First-principles data

formula & symmetry & system & theory & calculated band gap [eV] \\
\hline
InAlAsSb & R3m & on the lattice of InGaAsSb & revPBE & 0.0 \\
NaLiTaNbO6 & C2 & -1.5% uniaxial strain along [001], other dimensions held & HSE06@PBE & 5.8 \\
In3CuSn & Cm & - & GGA-PBEsol & 0.0 \\
Al2PAs & P3m1 & - & GW (G₀W₀@PBEsol) & 1.9 \\